| compound | case | functional | remark | result |
|---|---|---|---|---|
| clean silicon (001) surface with the 2×1 reconstruction | reaction SnCl2(g) → SnCl2* (addition to dangling bonds; the Sn atom bridges the two sites) at neighbouring atoms of two dimers in one row (bare Si and bare Si), 2.36 nm² surface cell | r2SCAN+rVV10 | other bonds change too | zero-point correction to the reaction energy (from the separated reactants to the product) 0.04 eV |
| adsorbate-free rutile GeO2(110) | etch step HBr(g) → Br (on 1 Ge) + H (on 1 O) (HBr splitting its H-Br bond, starting over Ge and O), 1.07 nm² supercell | r2SCAN+rVV10 | sensitive to the slab's thickness | ZPE correction to the reaction energy (separated reactants → product) 0.16 eV |
| α-phase Al2O3(0001) surface after hydroxylation, with an areal density of bridging OH of 15.3 nm⁻² | reaction O-H* + Zr(NEtMe)4 → O-Zr(NEtMe)3* + HNEtMe (first ligand exchange), surface cell area 1.37 nm² | r2SCAN+rVV10 | other bonds change too | zero-point energy correction to the reaction energy from the separated reactants to the separated products 0.00 eV |
| bare monoclinic HfO2(-111) | ligand transfer O* + SOCl2 → O-SOCl* + Cl*, which hands Cl to a top Hf atom (originally bonded to 6 O), 1.31 nm² cell | r2SCAN+rVV10 | the ligand ends on another atom | zero-point energy correction to the reaction energy, from separated reactants to product 0.06 eV |
| non-crystalline SiO2 carrying 4.1 Si-CH3 moieties per nm² | etch step (*O)2Si(CH3)2 + HF(g) + HF(g) → (*O)2SiF(CH3) + CH4(g) + HF(g) (HF replacing CH3, with a second HF as the proton's relay), at the silicon atom that originally has 1.64 and 1.65 Å Si-O bonds and 1.84 and 1.85 Å Si-C bonds, losing the 1.85 Å bond, 1.45 nm² per cell | r2SCAN+rVV10 | may include the release of crowding strain; one patch of a glass that a learned potential made; one site of one small amorphous model | zero-point energy correction to the reaction energy from separated reactants to separated products 0.04 eV |
| hydrogenated amorphous silicon carbide (SiC:H) with 42% H (modelled as Si40C44H60) | reaction Si-H + H2 → Si-H + H2 of one molecule with one Si-H bond, at one 1.48 Å bond picked as typical, with the attacked Si bonded to H at 1.48, C at 1.84, C at 1.88 and C at 1.95 Å, and the leaving H to 1 Si | r2SCAN+rVV10 | the glass is a bond-switching model; an exchange, so it measures only a rearrangement of the glass | ΔZPE of reaction (free gas + empty glass → reacted glass + gas-phase by-product) 0.00 eV |
| clean ZrN(100) surface | etch step NF3(g) → 3 F (each on 1 Zr) + N (on 1 N and 2 Zr) (NF3 breaking its N-F bond), surface unit cell of 1.36 nm² | r2SCAN+rVV10 | - | zero-point energy correction to the reaction energy, from separated reactants to product -0.01 eV |
| clean Ge(001)-2×1 whose outermost atomic layer is Si | reaction BH3(g) → BH2* + H* (dissociative adsorption) at the two atoms of one dimer (bare Si and bare Si), surface cell area 2.56 nm² | r2SCAN+rVV10 | - | zero-point energy correction to the reaction energy from the separated reactants to the product 0.07 eV |
| Mo (110) surface, no adsorbates | etch step CCl4(g) → CCl (on 3 Mo) + 3 Cl (each on 3 Mo) (CCl4 breaking its C-Cl bond), surface unit cell of 1.12 nm² | r2SCAN+rVV10 | - | zero-point energy correction to the reaction energy, from separated reactants to product -0.02 eV |
| amorphous HfSiO4 | reaction Hf-O + H2 → Hf-H + H-O of one molecule with one Hf-O bond, at one 2.07 Å bond picked as typical, with the attacked Hf bonded to 6 O, and the leaving O to 1 Si and 2 Hf at angles of 100° and 141° to the bond | r2SCAN+rVV10 | a learned potential made the glass; other bonds change too; the attacked bond doesn't fully break | ZPE correction to ΔE_rxn (relative to the separated gas molecule and glass) 0.27 eV |
| AlN(0001) surface with spectator H adatoms away from the reaction site | reaction SiH4(g) + NH2* → NH(SiH3)* + H2(g) (exchange with a surface group; the molecule's Si atom gives one of its own H atoms to the leaving group, and takes the surface's) at a surface Al atom, H-covered to 0.75 monolayer, next to an H-covered Al, 1.00 nm² periodic surface cell | r2SCAN+rVV10 | the surface rearranged as it relaxed | zero-point energy correction to the reaction energy from the separated reactants to the separated products -0.17 eV |
| bare Cu(100) | etch step HBr(g) → Br (on 4 Cu) + H (on 2 Cu) (HBr breaking its H-Br bond), 1.01 nm² cell | r2SCAN+rVV10 | - | zero-point energy correction to the reaction energy, from separated reactants to product 0.01 eV |
| pristine GaN(10-10) | etch step (*Cl)2(*N)GaCl → the surface without it + GaCl3(g) (GaCl3 leaving; once the site has reacted with 3 Cl2), 0.99 nm² supercell | r2SCAN+rVV10 | - | zero-point correction to the reaction energy (to the separated products) -0.02 eV |
| amorphous Si3N4 slab bearing 4.3 NH2 and 4.3 NH per square nanometer of surface | etch step (*N)3Si(NH2) + HF(g) + H2O(g) → (*N)3SiF + H2O(g) + NH3(g) (HF replacing NH2, with H2O as the proton's relay), surface Si with pre-reaction bonds to N of 1.72, 1.75, 1.77 and 1.77 Å, of which the 1.72 Å one breaks, lateral cell area 1.16 nm² | r2SCAN+rVV10 | its edge-sharing tetrahedra may be unusually reactive; one patch of a glass that a learned potential made; one site of one small amorphous model; the surface is metastable, as it has a lower form | zero-point energy correction to the reaction energy from separated reactants to separated products 0.05 eV |
| 4H-SiC(0001) slab whose top-layer Si atoms are each capped with a single H | etch step (*C)SiH3 + H(g) → *CH + SiH3(g) (H• breaking the last Si-C back bond, from the C side; once the site has reacted with 2 H2), 0.98 nm² supercell | r2SCAN+rVV10 | may include the relief of strain in an etched pit; on the hexagonally stacked one of this polytype's two terraces | zero-point energy correction to the reaction energy from separated reactants to separated products 0.13 eV |
| bare MgO(100) | etch step COF2(g) → COF (on 1 Mg and 1 O) + F (on 2 Mg) (COF2 breaking its C-F bond), 1.41 nm² cell | r2SCAN+rVV10 | the product is barely a minimum | ZPE correction to the reaction energy (separated reactants → product) 0.03 eV |